Computed values

At the B3LYP-D4/C-PCM with no outer waters level, [Ru(C10H12N2O8)(H2O)]⁻ dissolved in water (octahedral, doublet, ligand bound by 2 amine N and 3 carboxyl O; ligand, in any protonation state: ethylenediaminetetraacetate) shows a highest harmonic wavenumber of 3787 cm-1.

At the RPBE//r2SCAN+rVV10 level, H-adsorbed Si(100) (θ = 3.4 H/nm², clean starting surface: p(2×2), buckled dimers) (periodic surface cell, 1.18 nm² in area) (remark: r2SCAN+rVV10 missed its lab check on level shifts) shows a shift of the vacuum level from the unmodified surface (against the potential deep in the slab) of -0.16 eV.

At the ωB97X-D3(BJ) level, the gas-phase reaction CH3CH2OH + cyclo[OSiH2OSiH2OSiH2OSiH2] → CH3CH2OSiH2OSiH2OSiH2OSiH2OH (second reactant: a molecular model of a siloxane ring of four Si; surface modeled: silica) shows a H-O distance (reacting bond in the first reactant) of 0.96 Å, a H-O Mayer bond order (reacting bond in the first reactant) of 0.98, a Si-O distance (reacting bond in the second reactant) of 1.63 Å, a Si-O Mayer bond order (reacting bond in the second reactant) of 1.12 and a Hirshfeld charge on the Si at the reaction site in the second reactant of 0.5 e.

At the r2SCAN meta-GGA level, a Zn atom (neighbours O at 1.94, 2.00 and 2.03 Å; nearest metal Zn at 2.84 Å; 1.81 Å from the defect) with the most spin in its sphere at an O vacancy (charge +1; the missing O was bonded to 4 Zn; nearest metals Zn at 1.8 Å, Zn at 2.1 Å, Zn at 2.7 Å, Zn at 2.8 Å and Ga at 3.5 Å) in amorphous In-Ga-Zn oxide (In:Ga:Zn = 1:3:6) (remark: not checked against measurements; a learned potential made the glass; the isotropic part lacks core polarization; this form is never the stable one in HSE06) shows an isotropic ⁶⁷Zn hyperfine coupling of 362 MHz, a principal ⁶⁷Zn hyperfine value (smallest in size) of 352 MHz, a principal ⁶⁷Zn hyperfine value (middle in size) of 353 MHz and a principal ⁶⁷Zn hyperfine value (largest in size) of 382 MHz.